Simulation summary

crystal  case  functional  remark  result
polar Pca2₁ phase of Hf0.5Zr0.5O2 with 3.12 cat.% Ba and compensating vacancies on 1.56% of O sites  ε = +3% (biaxial), (001) film, Zr16Hf15BaO63 SQS supercell, uniform P reversal, oxygen moving across the cation planes via a Pbcm structure  HSE06 on r2SCAN+rVV10 geometries  -  calculated band-gap energy (at the transition state) 4.5 eV
polar Pca2₁ phase of HfO2 with 6.25 cat.% La and compensating vacancies on 1.56% of O sites  (111) film under -2% biaxial strain, one quasirandom Hf30La2O63 supercell, lowest of the unconstrained polarization-reversal paths found, 32 f.u. reversed  HSE06 on r2SCAN+rVV10 geometries  -  calculated band-gap energy (at the transition state) 5.2 eV
polar orthorhombic (Pca21) ZrO2 with Sc on 12.5% of the cation sites and compensating vacancies on 3.12% of the O sites  (111) film at 0% biaxial strain, one quasi-random Zr28Sc4O62 cell, uniform polarization reversal with the polar and spacer layers swapping roles  HSE06 on r2SCAN+rVV10 geometries  the polar phase is strongly distorted  calculated band-gap energy (at the transition state) 5.2 eV
h-BN-like bulk Al0.75Sc0.25N (layers kept flat) with 2.08% cation-site Si and 2.08% anion-site C substitution  fully relaxed Al35Sc12SiCN47 supercell, one special quasi-random structure  HSE06 on r2SCAN+rVV10 geometries  this method missed its lab check  calculated band-gap energy (counting any defect levels) 3.0 eV
polar Pca2₁ phase of HfO2 with 6.25 cat.% Sr and compensating vacancies on 3.12% of O sites  (111) film under 0% biaxial strain, one quasirandom Hf30Sr2O62 supercell, lowest of the unconstrained polarization-reversal paths found, 32 f.u. reversed  HSE06 on r2SCAN+rVV10 geometries  -  calculated band-gap energy (at the transition state) 5.4 eV
perovskite BaZrO3 with 2 Zr replaced by Sn in a supercell of 8 formula units  single stress-free SQS cell, P4/mmm  DD-PBE0 on r2SCAN+rVV10 geometries  not checked against measurements; its symmetry isn't settled  calculated band-gap energy 5.3 eV
planar-constrained hexagonal h-AlN with 8.33% of the cations replaced by Ca and 8.33% by Zr  lattice-matched in plane to wurtzite (0001), biaxially strained by -2%, one SQS supercell (Al40Ca4Zr4N48)  HSE06 on r2SCAN+rVV10 geometries  this method missed its lab check  calculated band-gap energy (counting any defect levels) 2.9 eV
sphalerite-type ZnO with Li and Al occupying 4.17% and 4.17% of the cation sublattice, respectively  fully relaxed Zn44Li2Al2O48 supercell, one special quasi-random structure  DFT (r2SCAN)  the same calculation in HSE06 missed its lab check  calculated band-gap energy (counting any defect levels) 1.2 eV
P21/c Hf0.5Zr0.5O2 with N substituting on 3.12% of anion sites, charge-balanced by O vacancies at 1.56% site concentration  εxx = εyy = 0% referred to the polar phase's (111) plane, this phase's own lowest-energy orientation, one SQS realization, Hf16Zr16O61N2  HSE06 on r2SCAN+rVV10 geometries  not checked against measurements; the monoclinic phase is strongly distorted  calculated band-gap energy (counting any defect levels) 4.8 eV
monoclinic (P21/c) ZrO2 with Sr on 6.25% of the cation sites and Ta on 12.5% of the cation sites  stress-free, one quasi-random Zr26Ta4Sr2O64 cell  hybrid DFT (HSE06)  not checked against measurements  calculated band-gap energy (counting any defect levels) 5.1 eV
bilayer of GaSe-type GaInS2 (S-Ga-In-S from the bottom) on GaSe in AbbA BaaB stacking  sites labeled bottom to top, uppercase for anions and lowercase for cations, strained to the same lattice parameter  optB86b-vdW  not checked against measurements  calculated band-gap energy 1.3 eV
vacancy-compensated Gd-doped HfO2 in the antipolar Pbca structure, 6.25% Gd on cation sites, 1.56% V_O on O sites  εxx = εyy = -2% referred to the polar phase's (111) plane, this phase's own lowest-energy orientation, one SQS realization, Hf30Gd2O63  HSE06 on r2SCAN+rVV10 geometries  not checked against measurements; 4f levels left out  calculated band-gap energy (counting any defect levels) 5.6 eV
polar Pca2₁ Hf0.5Zr0.5O2 with cation-site fractions of 6.25% Y and 6.25% Ta  εxx = εyy = +2% referred to the polar phase's (001) plane, this phase's own lowest-energy orientation, one SQS realization, Hf14Zr14Y2Ta2O64  HSE06 on r2SCAN+rVV10 geometries  not checked against measurements  calculated band-gap energy (counting any defect levels) 5.3 eV
silicon-doped Hf0.75Zr0.25O2, antipolar orthorhombic phase (Pbca), dopant concentration 3.12% of cation sites  fully relaxed Hf23Zr8SiO64 supercell, one special quasi-random structure  HSE06 on r2SCAN+rVV10 geometries  not checked against measurements  calculated band-gap energy (counting any defect levels) 5.5 eV
P21/c Hf0.5Zr0.5O2 with 6.25% of the cations replaced by Sr, charge-balanced by O vacancies at 3.12% site concentration  εxx = εyy = +2% referred to the polar phase's (001) plane, this phase's own lowest-energy orientation, one SQS realization, Hf15Zr15Sr2O62  HSE06 on r2SCAN+rVV10 geometries  not checked against measurements  calculated band-gap energy (counting any defect levels) 5.3 eV